Computed values

Formula & System & Method & Remark & Result \\
\hline
AlN(0001), with three F for every four top Al atoms & Zn atom (in C2H5Zn; bonded to C, and to 3 F of the surface) of reacted ZnEt2 (split into C2H5Zn (on F) and C2H5 (on Al)), coverage 1.00 per nm² & HSE06 ΔSCF on r²SCAN+rVV10 geometries & not checked against measurements; the slab has an unscreened polarization field; other products may be lower & Zn 2p3/2 binding energy shift with respect to the Zn atom bonded to 2 C in ZnEt2 vapour -0.46 eV \\
fluorinated wurtzite ZnO(10$\bar{1}$0) slab, 11.9 F per nm² & surface Zn atom (bonded to 2 F and O, and to Cl of the adsorbate; 0.1 Å below the adsorbate-free surface's top heavy atom; one of 2 alike) beside reacted SiHCl3 (split into Cl2HSi (on O) and Cl (on Zn)), surface coverage 0.75 nm⁻² & PBEsol ΔSCF on r²SCAN+rVV10 geometries & its lab check passed, but had no case like this; the surface is metastable, as it has a lower form; other products may be lower & Zn 2p3/2 binding energy shift relative to the substrate peak 0.81 eV \\
bare zinc-blende ZnS(110) & surface Zn atom (bonded to 3 S, and to S of the adsorbate; 0.2 Å below the adsorbate-free surface's top heavy atom) beside intact adsorbed EtSH, surface coverage 0.82 nm⁻² & r²SCAN ΔSCF on r²SCAN+rVV10 geometries & its lab check passed, but had no case like this & Zn 2p3/2 binding energy shift relative to the substrate peak -0.14 eV; Zn 2p3/2 initial-state shift vs. the substrate line -0.31 eV; final-state term of ΔE$_B$(Zn 2p3/2) relative to the substrate peak 0.17 eV \\